hydrogen-terminated Si-face 4H-SiC(0001) surface (one H on each surface Si), cell's unreacted Si-H bonds (7, held in place) around the step Si-H* + HfCl4 → Si-HfCl3* + HCl, cell covering 1.0 square nanometres / PBEsol Born charges (remark: not checked against measurements; the product may have lower forms; rough, from few k-points) / summed infrared intensity of their stretches (after the step, field normal to the surface) 52 km/mol
amorphous gallium zinc oxide with an atomic Ga:Zn ratio of 1:5, O atom (bonded to 4 Zn; 3.16 Å from the defect) at interstitial H (charge +1; as a hydroxyl; nearest metals Zn at 2.3 Å, Zn at 2.4 Å, Zn at 2.5 Å, Zn at 2.7 Å and Zn at 2.7 Å) / LAK on r2SCAN geometries (remark: such values missed their lab check; a learned potential made the glass; includes a lasting rearrangement of the glass) / quadrupole coupling C_Q of ¹⁷O 2.02 MHz